crystal & system & method & remark & result \\
\hline
GeS2 in the amorphous state & reaction S-S + HBr → S-Br + H-S of one molecule with one S-S bond, at one 2.06 Å bond picked as typical, with the attacked S bonded to 2 S, and the leaving S to 1 S and 1 Ge at an angle of 96° to the bond & rev-vdW-DF2 on r2SCAN+rVV10 geometries & the same calculation in r2SCAN+rVV10 missed its lab check on reaction energies; a learned potential made the glass & ΔEr with respect to the isolated gas molecule and the empty glass host (exothermic if < 0) 0.62 eV \\
the reaction Al(N(CH3)2)(dmap)* → Al(dmap)* + N(CH3)2* on Al-terminated NiAl(100) & dmap: 1-dimethylamino-2-propoxide & optB88-vdW//rev-vdW-DF2 & this method puts whole depositions too far uphill & reaction energy with each species adsorbed separately -0.06 eV \\
amorphous Y2Si2O7 & reaction Y-O + NH3 → Y-NH2 + H-O of one molecule with one Y-O bond, at one 2.26 Å bond picked for a low transition state and for a low product, with the attacked Y bonded to 8 O, and the leaving O to 1 Si and 2 Y at angles of 98° and 141° to the bond & rev-vdW-DF2 on r2SCAN+rVV10 geometries & the same calculation in r2SCAN+rVV10 missed its lab check on reaction energies; a learned potential made the glass; other bonds change too; the search is unsure in glasses with a metal; the attacked bond doesn't fully break & ΔEr with respect to the isolated gas molecule and the empty glass host (exothermic if < 0) -0.36 eV \\
reaction SiH2I2* → SiH2I* + I* on Si-terminated tetragonal MoSi2(112) precovered with 3.6 (Cp) per nm² & in-plane cell area 1.65 nm² & optB88-vdW//rev-vdW-DF2 & not checked against measurements; the layer rearranges into a higher form than its reference, and a lower one may exist; the search may have missed a lower arrangement of the layer & reaction energy with each species adsorbed separately 0.00 eV \\
reaction Al(C2H5)2Cl* → Al(C2H5)Cl* + C2H5* on Al/Cu-terminated θ-CuAl2(101) & - & r2SCAN+rVV10//rev-vdW-DF2 & this method puts whole depositions too far uphill & reaction energy with each species adsorbed separately -0.03 eV \\
reaction MoO(acac)2* → Mo(acac)2* + O* on Mo(111) & acac: acetylacetonate & RPBE//rev-vdW-DF2 & this method puts whole depositions too far uphill & reaction energy with each species adsorbed separately 0.02 eV \\
the reaction CH3N(CH)CH2* → CH3N(CH)CH* + H* on Al/Ru-terminated RuAl(110) & - & RPBE//rev-vdW-DF2 & not checked against measurements & reaction energy with each species adsorbed separately -0.30 eV \\
amorphous HfSiO4 & reaction Si-O + HCl → Si-Cl + H-O of one molecule with one Si-O bond, at one 1.6 Å bond picked for a low product, with the attacked Si bonded to 4 O, and the leaving O to 2 Si at an angle of 130° to the bond & PBE0-D3(BJ) on r2SCAN+rVV10 geometries & the same calculation in r2SCAN+rVV10 missed its lab check on reaction energies; a learned potential made the glass; the search is unsure in glasses with a metal; the molecule splits at another bond first; the attacked bond doesn't fully break & ΔEr with respect to the isolated gas molecule and the empty glass host (exothermic if < 0) -0.69 eV \\
CH3CHC* → CH2CHC* + H* on Ir(100) & - & rev-vdW-DF2 & not checked against measurements & reaction energy with each species adsorbed separately -0.24 eV \\
reaction Al(C2H5)(dmap)* → Al(dmap)* + C2H5* on Al/Cu-terminated η2-CuAl(001) (axes b < c < a) & dmap: 1-dimethylamino-2-propoxide & RPBE//rev-vdW-DF2 & this method puts whole depositions too far uphill & reaction energy with each species adsorbed separately -0.21 eV \\
amorphous InGaZnO4 & reaction Zn-O + HCl → Zn-Cl + H-O of one molecule with one Zn-O bond, at one 1.92 Å bond picked for a low transition state, with the attacked Zn bonded to 4 O, and the leaving O to 2 Ga and 1 Zn at angles of 122° and 123° to the bond & PBE0-D3(BJ) on r2SCAN+rVV10 geometries & the same calculation in r2SCAN+rVV10 missed its lab check on reaction energies; a learned potential made the glass; other bonds change too; the search is unsure in glasses with a metal; the molecule falls apart with no barrier; the attacked bond doesn't fully break; the energy may include a settling of the glass & ΔEr with respect to the isolated gas molecule and the empty glass host (exothermic if < 0) -0.52 eV \\
dissociation of adsorbed Ni(CH3)Cl into adsorbed NiCl and CH3 on the Al-terminated Ni2Al3(10-11) surface & - & RPBE//rev-vdW-DF2 & this method puts whole depositions too far uphill & reaction energy with each species adsorbed separately -0.42 eV \\
otherwise clean Ge(001)-2×1 & reaction SiCl3* → SiCl2* + Cl* (decomposition of an adsorbed fragment; the group's Cl moves to a surface Ge atom that is two bonds from its site, and its Si atom bonds to a surface Ge atom that is two bonds from its site) at the two atoms of one dimer (Ge-SiCl3 and Ge-Cl), 2.56 nm² cell & r2SCAN+rVV10 & not checked against measurements & ΔE to the best-site product found 0.02 eV \\
reaction Hf(CH3O)(MeCp)2(CH3)* → Hf(cyclo[C(CH2)CHCHCHCH])(CH3O)(MeCp)(CH3)* + H* on Si-terminated HfSi(210) (axes b < c < a) & - & rev-vdW-DF2 & this method puts whole depositions too far uphill; an adsorbate's ring lies on the surface, and has nearly left its metal & reaction energy with each species adsorbed separately 0.01 eV \\
the reaction Hf(NH2)F* → Hf(NH2)* + F* on Hf/N-terminated HfN(100) & - & rev-vdW-DF2 & this method puts whole depositions too far uphill & reaction energy with each species adsorbed separately 1.02 eV \\
dissociation of adsorbed CH3CH2I into adsorbed CH3CHI and H on F-precovered Ru(0001) (11.8 F atoms per nm²) & in-plane cell area 1.02 nm² & optB88-vdW//rev-vdW-DF2 & not checked against measurements & reaction energy with each species adsorbed separately 1.69 eV \\
2×1 reconstructed (001) surface of 3C-SiC covered with H & reaction NH2(g) + H* → NH3(g) (abstraction by a radical) at a surface Si atom, A = 1.52 nm² per surface cell & RPBE//r2SCAN+rVV10 & not checked against measurements & reaction energy with both reactants and products at infinite separation -1.22 eV; E(adsorbed products) − E(separated reactants), before desorption -1.19 eV; E_des of the gaseous product -0.03 eV \\
hydroxylated (101) surface of α-cristobalite SiO2, 4.9 OH nm⁻², all single silanols & reaction O-W(NtBu)2(NMe2)* + O3 → O-W(NtBu)2(NMeCH2-OOOH)* (oxidant's insertion; following O-H* + W(NtBu)2(NMe2)2 → O-W(NtBu)2(NMe2)* + HNMe2; the grafted W is bonded to one O of the surface), A = 1.63 nm² per surface cell & HSE06-D3(BJ)//r2SCAN+rVV10 & not checked against measurements & reaction energy from separated reactants to product -2.07 eV; energy of the product at the best site found, relative to the separated reactants -2.59 eV \\
reaction Ta((CH3)3CN)(HN(CH3)2)(N(CH3)2)2(NH2)* → Ta((CH3)3CN)(N(CH3)2)2(NH2)* + HN(CH3)2* on N-terminated ε-TaN(10-11) & - & rev-vdW-DF2 & this method puts whole depositions too far uphill & reaction energy with each species adsorbed separately -2.20 eV \\
the reaction SiHI2* → SiI2* + H* on Si-terminated Mo3Si(110) precovered with 5.9 O per nm² & 1.35 nm² cell & rev-vdW-DF2 & not checked against measurements; the layer rearranges into a higher form than its reference, and a lower one may exist; an adsorbed state may be short-lived & reaction energy with each species adsorbed separately 0.55 eV \\
clean GaP(110) & etch step (*Cl)2(*PH)GaCl → the surface without it + GaCl3(g) (GaCl3 leaving; once the site has reacted with 3 HCl), surface area of 1.25 nm² per cell & ωB97M-V//r2SCAN+rVV10 & not checked against measurements & ΔE_rxn (to separated products) 1.80 eV \\
hydroxylated m-HfO2(001) with 7.6 bridging OH per nm² & reaction O-H* + O-Zr(C5H5)(NMe2)2* → (O)2Zr(C5H5)(NMe2)* + HNMe2 (later ligand exchange; following O-H* + ZrCp(NMe2)3 → O-Zr(C5H5)(NMe2)2* + HNMe2; the grafted Zr is bonded to two O and one OH of the surface), in-plane supercell area of 1.06 nm² & RPBE//r2SCAN+rVV10 & not checked against measurements & reaction energy ΔE with the products at infinite separation -1.33 eV; reaction energy to the separated products, at the best site found -1.54 eV; surface reaction energy before desorption of the gaseous product -1.47 eV; desorption energy E_des of the gaseous product 0.15 eV \\
hydroxylated bixbyite In2O3(111), with 3.4 bridging OH per nm² & reaction O-InMe2* + O → O-InOMe* + Me (ligand's substitution by a radical; following O-H* + InMe3 → O-InMe2* + CH4; the grafted In is bonded to one O and one OH of the surface), 1.78 nm² cell & r2SCAN+rVV10 & not checked against measurements & reaction energy with both reactants and products at infinite separation -0.65 eV; E(adsorbed products) − E(separated reactants), before desorption -1.00 eV; E_des of the gaseous product 0.35 eV \\
the reaction CHCHCCHCHCHO* + O* → CHCHCCHCHCO* + OH* on Rh(100) & - & optB88-vdW//rev-vdW-DF2 & not checked against measurements & reaction energy with each species adsorbed separately -0.49 eV \\